First-principles data

Crystal & Functional & Remark & Result \\
\hline
amorphous In79Zn11Zr10 oxide & DFT-r2SCAN & a learned potential made the glass & static dielectric constant 15.8 \\
La$_{0.51}$Zr$_{0.42}$Ge$_{0.07}$O$_{1.75}$ glass & r2SCAN+rVV10 & a learned potential made the glass & density 5.779 g/cm³; Young's modulus 95.8 GPa; mean coordination of the cations 6.41; mean bond length 2.310 Å; formation energy -3.58 eV/atom \\
Hf$_{0.61}$Ti$_{0.21}$La$_{0.18}$O$_{1.91}$ glass & r2SCAN+rVV10 & a learned potential made the glass & density 7.665 g/cm³; Young's modulus 127 GPa; mean coordination of the cations 6.31; mean bond length 2.156 Å; formation energy -3.67 eV/atom \\
non-crystalline Co$_{0.74}$Sc$_{0.13}$Ge$_{0.13}$ & DFT-r2SCAN & a learned potential made the glass & density 7.673 g/cm³; mean coordination 12.4; mean bond length 2.619 Å; formation energy -0.0626 eV/atom \\
In$_{0.6}$Sn$_{0.21}$Zn$_{0.19}$O$_{x}$ glass & r2SCAN with HSE06's shift & a learned potential made the glass & refractive index at 633 nm 2.128 \\
Ag$_{0.1}$As$_{0.35}$Se$_{0.55}$ glass & r2SCAN+rVV10 & a learned potential made the glass & density 5.000 g/cm³; Young's modulus 21.0 GPa; mean coordination 2.89; mean bond length 2.515 Å; formation energy -0.0272 eV/atom \\
Ti$_{0.67}$Ta$_{0.14}$Al$_{0.12}$Nb$_{0.07}$O$_{2.04}$ glass & r2SCAN with HSE06's shift & a learned potential made the glass & calculated Tauc gap 4.05 eV; refractive index at 633 nm 2.300 \\
non-crystalline Fe$_{0.7}$Hf$_{0.08}$B$_{0.22}$ & DFT-r2SCAN & a learned potential made the glass & density 8.332 g/cm³; mean coordination 12.0; mean bond length 2.499 Å; formation energy -0.0177 eV/atom \\
amorphous Si88H12 at 2.144 g/cm³ & DFT-r2SCAN & a learned potential made the glass & static dielectric constant 14.3 \\
Ti$_{0.83}$Zr$_{0.17}$O$_{x}$ glass & r2SCAN with HSE06's shift & a learned potential made the glass & calculated Tauc gap 4.01 eV; refractive index at 633 nm 2.421 \\
La$_{0.4}$Nb$_{0.36}$Si$_{0.17}$Te$_{0.07}$O$_{1.98}$ glass & DFT-r2SCAN & a learned potential made the glass & static dielectric constant 19.4 \\
amorphous Zn57In43 oxide & DFT-r2SCAN & a learned potential made the glass & static dielectric constant 15.4 \\
Si-N-B glass (30 at.% N and 8 at.% B, balance Si, mass density 2.474 g cm⁻³) & r2SCAN+rVV10 & a learned potential made the glass & Young's modulus 143 GPa; mean bond length 2.027 Å; formation energy -0.354 eV/atom; pressure -1.5 GPa \\
As$_{0.24}$Te$_{0.76}$ glass & DFT-HSE06 & a learned potential made the glass & calculated gap without tail states 1.18 eV \\
amorphous H45Si40B15 at 2.130 g/cm³ & r2SCAN with HSE06's shift & a learned potential made the glass; this method failed a lab check: refractive index & refractive index at 633 nm 3.372 \\
silicon-carbon-nitrogen-hydrogen glass (34 at.% Si, 28 at.% C, 29 at.% N and 9 at.% H, mass density 2.686 g cm⁻³) & r2SCAN+rVV10 & a learned potential made the glass & Young's modulus 235 GPa; mean coordination 3.51; mean bond length 1.760 Å; formation energy -0.356 eV/atom; pressure -2.5 GPa \\